Simulation summary

Q: What does PBEsol on HSE06 geometries give for Fe on Ga's site next to O on N's site in wurtzite GaN in P63mc (charge +1, spin 5/2, about Cs symmetry, nucleus: Ga with 4 N at 1.94 to 1.96 Å, 3.17 Å from the atom with the most spin, mean of 2 alike)?
A: The C_Q(⁶⁹Ga) is 6.43 MHz and the N↑ − N↓ in the atom's Voronoi cell is 0.014 electrons.